We ran PET-OMAD-S (machine-learned potential) on a neutral vacant Y site in Al$_{3}$CuGe$_{2}$Y$_{3}$ (space group P31m) (27-atom cell, μ$_{i}$ = μ$_{i}$(pure element)) and found that its defect formation energy is 3.0 eV. We ran HSE06 on neutral As on the Sb site in ordered InAs$_{0.75}$Sb$_{0.25}$ (space group P1) (32-atom cell, μ$_{i}$ = μ$_{i}$(pure element)) (remark: doubtful: it includes the strain energy of another functional's geometry) and found that its defect formation energy is -0.2 eV.